## surface-hydroxylated m-ZrO2(-111) (4.5 OH_br/nm²), surface Zr atom (bonded to 6 O, and to Cl of the adsorbate; 1.6 Å below the adsorbate-free surface's top heavy atom) beside the adsorbed product of the step O-H* + SiH2Cl2 → O-SiH2Cl* + HCl, coverage = 0.75/nm2
PBEsol ΔSCF on r2SCAN+rVV10 geometries results
remark: its lab check passed, but had no case like this; its calibration, in a metal, may not carry over; the product may have lower forms; less sure for a transition metal in a compound
Zr 3d5/2 BE (vs. E_vac of the adsorbate-free surface, one-point calibration to experiment): 185.80 eV

## AlN(0001), with three F for every four top Al atoms, Zr atom (bonded to 4 Cl, and to 2 F of the surface) of intact adsorbed ZrCl4, coverage 1.00 per nm²
r2SCAN ΔSCF on r2SCAN+rVV10 geometries results
remark: its lab check passed, but had no case like this; the slab has an unscreened polarization field; the slab's own field lowers the top's lines by roughly 0.55 eV against the substrate's; its calibration, in a metal, may not carry over; a bond of the surface opens; less sure for a transition metal in a compound
Zr 3d5/2 BE (vs. E_vac of the adsorbate-free surface, one-point calibration to experiment): 189.20 eV